Q: What does RPBE//r²SCAN+rVV10 give for the etch step *PH2 + *PH → *P + PH3(g) (PH3 forming from PH2 and a neighbouring PH; once the site has reacted with 3 HF) on bare (110) facet of InP (1.47 nm² cell) (remark: not checked against measurements; the initial surface may have a lower form; the reference surface relaxed to a lower form)?
A: The overall reaction energy to the desorbed products is 0.86 eV and the ΔE_r for forming the adsorbed products, before they desorb is 0.35 eV.

Q: What does r²SCAN with semicore states give for an O atom (bonded to 2 In and 2 Zn at 2.00 to 2.23 Å) in a-InZnO (In:Zn = 1:5) (defect-free, quenched sample 5) (remark: such values missed their lab check; a learned potential made the glass)?
A: The nuclear quadrupole coupling constant C_Q of ¹⁷O is -2.66 MHz.

Task: estimate the DFT (r2SCAN) result for interstitial C in NbN (space group P-6m2) (C takes a site of N and pushes that atom out, under 1 bar each of CH4 and H2, if no compound forms) (remark: not checked against measurements).
Answer: log₁₀ c_eq (dissolved C atoms per host atom, T = 100 °C) -77.7, log₁₀ c_eq (dissolved C atoms per host atom, T = 400 °C) -40.6 and log₁₀ c_eq (dissolved C atoms per host atom, T = 800 °C) -23.2

Task: estimate the DFT (r2SCAN) result for Si-site P at the C core of the vacancy-type Frank partial dislocation in SiC (space group P63mc, #186) (4H polytype, Burgers vector 1/4[0001], line along ⟨11-20⟩, fault plane (0001), lowest core structure found, one defect per 12.3 Å of line).
Answer: nearest-neighbor distance of P at the dislocation core, charge state +1 1.72 angstrom, Löwdin charge on P at the dislocation core in charge state +1 1.34 e, lowest-energy site to core center distance (q = +1) 2.3 angstrom and Voronoi excess volume, before segregation, of its most favourable core site at charge +1 -10.8 %

Q: What does PBEsol ΔSCF on r²SCAN+rVV10 geometries give for a Zn atom (in CH3Zn; bonded to C, and to 3 Co of the surface) of reacted ZnMe2 (split into CH3Zn (on Co) and CH3 (on Co)) on Co(0001) (clean surface) (coverage 1.19 per nm²) (remark: not checked against measurements; other products may be lower)?
A: The core-level Zn 2p3/2 binding-energy shift (relative to Zn bonded to 2 C in gaseous ZnMe2, after adding the adsorbate-free surface's work function) is -2.47 eV.

Task: estimate the r²SCAN molecular dynamics result for one impact of a neutral 15 eV Ar atom on bare Ge(100), with buckled dimers (p(2×2)) (incident along the normal, aimed at a point 0.1 Å from the middle of the widest gap between the top atoms, on a line that passes 1.88 Å from Ge 1.6 Å below the top and 0.26 Å from Ge 3.0 Å below the top, slab at 0 K, depths below the host's highest atom, negative above it) (remark: one trajectory, not a mean).
Answer: distance between the projectile and the closest atom at time 1.3 fs 3.92 angstrom, distance between the projectile and the closest atom at time 8.9 fs 3.58 angstrom, distance between the projectile and the closest atom at time 16.6 fs 3.17 angstrom, distance between the projectile and the closest atom at time 24.3 fs 2.69 angstrom, distance between the projectile and the closest atom at time 32.4 fs 2.31 angstrom and distance between the projectile and the closest atom at time 41.9 fs 2.02 angstrom

Task: estimate the ωB97M-V/SMD//B3LYP-D4 result for the third intermediate in the aqueous cleavage of the Ge-O bond of GeF3-OSi(OH)3 (a cluster model of a silicate of Ge) by water (3 further explicit waters, in pure water, associative path; at this point: adduct).
Answer: Wiberg bond order (WBO) of the germanium–oxygen bond to the leaving group 0.38, IAO atomic charge at the Ge centre 1.83 e and partial charge on the leaving oxygen from intrinsic atomic orbital analysis -0.85 e

Task: estimate the rev-vdW-DF2//r²SCAN+rVV10 result for the etch step (*Si)2(*SiH)Ge(OH) + H2O(g) + H2O(g) → (*Si)2Ge(OH)2 + *SiH2 + H2O(g) (H2O breaking the Ge-Si dimer bond, with a second H2O as the proton's relay) on Si0.5Ge0.5(100)-(2×1), with one H on each dimer atom (at the Ge that starts bonded to O at 1.81, Si at 2.40, Si at 2.41 and Si at 2.46 Å, whose 2.46 Å bond breaks, 1.22 nm² cell) (remark: not checked against measurements; one random arrangement of the alloy).
Answer: combined adsorption energy E_ads of both molecules in the pre-reaction complex (negative if favourable) -0.90 eV, ΔE (separated reactants → separated products) -0.26 eV, ΔE_rxn from isolated reactants to adsorbed products (before desorption) -0.55 eV and desorption energy of the gas-phase product 0.29 eV

Q: What does DFT (r2SCAN) give for AlSb (F-43m) with Se on 6.25% of the Sb sites (1.1×10²¹ cm⁻³) (periodic array of neutral dopants, at the undoped r2SCAN+rVV10 lattice) (remark: not checked against measurements; rough, as the carriers share unlike valleys)?
A: The mean Δa/a_0 (free cell) is -0.350 %, the (Δa/a)/N_dopant is -3.27 Å³ and the calculated strain-only band gap change ΔE_g on doping is -0.014 eV.

Q: What does r²SCAN+rVV10 on rescaled PBEsol geometries give for the (533) surface of W (space group Im-3m) (unreconstructed, vicinal to (211)) (remark: not checked against measurements; run without spin, though a magnetic state lies lower)?
A: The WF is 4.36 eV.
Experiment gives W (Im-3m) a work function of 4.5 eV (bulk metal).

Task: estimate the ωB97X-D3(BJ) result for the transition state of the gas-phase ligand exchange Ru(acac)2(CO)2 + BH3 → RuH(acac)(CO)2 + BH2OC(CH3)(CHC(CH3)(O)) (singlet path, step 2 of 2; acac: acetylacetonate).
Answer: imaginary-mode wavenumber (magnitude) 56 1/cm and Hirshfeld group charge Q of the atoms originating from the first reactant 0.07 e

Q: What does DD-PBE0 give for Si self-diffusion along the Σ5 (310)[001] symmetric tilt grain boundary in diamond-cubic Si (charge 0) (remark: not checked against measurements)?
A: The activation enthalpy of diffusion in the [001] direction, including any defect formation enthalpy is 3.24 eV and the activation enthalpy of diffusion in the [1-30] direction, including any defect formation enthalpy is 3.04 eV.

Task: estimate the r²SCAN ΔSCF on r²SCAN+rVV10 geometries result for a surface Ti atom (bonded to 8 Si, and to C of the adsorbate; 0.1 Å below the adsorbate-free surface's top heavy atom; one of 2 alike) beside intact adsorbed CF on clean C54-TiSi2(001) (coverage 0.64 per nm²) (remark: its lab check passed, but had no case like this; the thin slab distorts; the surface is metastable, as it has a lower form; at best metastable, as a reacted form is lower).
Answer: XPS chemical shift of Ti 2p3/2 from the substrate component 0.43 eV, initial-state contribution to the substrate-referenced titanium 2p3/2 binding-energy shift 0.73 eV and final-state (screening) contribution to the Ti 2p3/2 binding energy shift from the substrate line -0.30 eV

Task: estimate the rev-vdW-DF2 result for the reaction SiIOH* → OH* + SiI* on Mo/Si-terminated tetragonal MoSi2(110).
Answer: length of the breaking O-Si bond in the transition state 2.02 angstrom, magnitude of the TS imaginary frequency with the slab atoms held fixed 66 1/cm, net Bader charge of the adsorbate at the transition state -0.78 e and zero-point energy contribution to the forward activation barrier -0.03 eV

Q: What does DFT (PBEsol) give for the band of the symmetric C-H stretch of CH3 bonded to Si (3 modes per cell) at the reacting site before the step O-SiMe3* + SiH2(NEt2)2 → O-SiH2(NEt2)* + SiMe3(NEt2) (earlier: SiMe3(NMe2) binds at O-H and loses NMe2 as HNMe2) on hydroxylated (101) face of α-cristobalite SiO2 with 4.9 OH nm⁻² present as single silanols (1.6 nm² cell)?
A: The d_avg of the bonds involved in the stretching mode is 1.104 angstrom.

Task: estimate the rev-vdW-DF2 result for the sublimation 1/2 Er2(OtBu)2(C5H5)4(s) → ErC14H19O(g) (molecular crystal, space group P21/c, 2 formula units per primitive cell) (remark: this method missed its lab check on differences between like compounds).
Answer: ΔZPE of sublimation -7.9 kJ mol⁻¹

Q: What does HSE06 ΔSCF on r²SCAN+rVV10 geometries give for a surface O atom (bonded to 2 Ga, and to C of the adsorbate; 0.9 Å above the adsorbate-free surface's top heavy atom) beside intact adsorbed acetic acid on pristine β-Ga2O3(010) (coverage 0.73 per nm²) (remark: its lab check passed, but had no case like this; the surface is metastable, as it has a lower form; at best metastable, as a reacted form is lower; a bond of the surface opens)?
A: The O 1s core ionization energy (relative to the vacuum level of the surface with no adsorbate, calibrated using one experimental peak) is 537.58 eV and the XPS chemical shift of O 1s from the substrate component is 1.29 eV.

Q: What does LAK on r²SCAN geometries give for an O atom (bonded to 4 Zn; 3.09 Å from the defect) at interstitial H (charge -1; as a hydroxyl; nearest metals Zn at 2.2 Å, Zn at 2.4 Å, Zn at 2.4 Å, Zn at 2.4 Å and Zn at 2.8 Å) in a-GaZnO (Ga:Zn = 1:5) (remark: such values missed their lab check; a learned potential made the glass; it may ionize in a larger cell; metals trap two of the electrons, and in HSE06 such forms are almost never as stable as charge +1; includes a lasting rearrangement of the glass)?
A: The nuclear quadrupole coupling constant C_Q of ¹⁷O is 0.97 MHz.

Task: estimate the HISS result for Ge on Al's site in alpha-Al2O3 (space group R-3c) (net spin 0 μB at charge -1 and 1 μB at charge -2) (remark: one charge is never the lowest (negative U); such values missed their lab check).
Answer: vertical photoionisation energy for electron release from charge state -2 2.86 eV and vertical emission energy for radiative capture of a hole by the defect in charge state -2 6.58 eV

Task: estimate the DFT (r2SCAN) result for W substituting for Be in α-BeO.
Answer: shortest W–O separation, defect charge -3 1.92 angstrom and off-centre displacement of the W atom at charge -3 0.39 angstrom

Q: What does ωB97M-V//r²SCAN+rVV10 give for ZnEt2 adsorbed on β-Si3N4(10-10) with 4.5 NH2 and 4.5 NH per nm² (coverage 0.76 per nm², intact) (remark: not checked against measurements)?
A: The adsorption energy, defined as E(adsorbate/surface) − E(surface) − E(free adsorbate) is -1.15 eV.

Task: estimate the hybrid DFT (HSE06) result for vacant O site near the junction of GeO2 with the (111) surface of Ge (1.4 Å into the amorphous GeO2 from interface 1, at a site bonded to 2 Ge) (remark: one site in one model).
Answer: net spin moment, q = +1 1 μ_B, shortest Ge-Ge distance across the vacancy in charge state +1 4.24 angstrom and peak single-atom spin from Hirshfeld population analysis, on Ge, in the +1 charge state 0.55 μ_B

Task: estimate the B3LYP-D4/C-PCM result for the reaction of H3O⁺(aq) with the Al2O3 model cluster AlF2(H2O)-OAl(OH)2(H2O) that hydrolyzes the Al–O bond (3 further explicit waters, etchant at 1 mol/L, hydrolysis) (remark: this method missed its lab check; the metal has fewer neighbors than in many solids, so may react far more easily than its film; the metal may hold too few waters; ωB97M-V's barriers on metals are below measured ones; forms with a further bridge, which can be much lower, were left out).
Answer: ΔG at 25 °C from the lower to the upper of the two points defining the ωB97M-V barrier 31.0 kJ mol⁻¹

Q: What does rev-vdW-DF2 give for H2 adsorbed on the Al-terminated Al3Ta(110) surface pre-covered by 6.5 I nm⁻² (1.4 nm² cell) (remark: the layer has a lower arrangement that the search missed)?
A: The q_Bader(ads) is -0.01 e, the Δφ on adsorption is 0.00 eV and the highest harmonic vibrational frequency of the adsorbate is 4277 1/cm.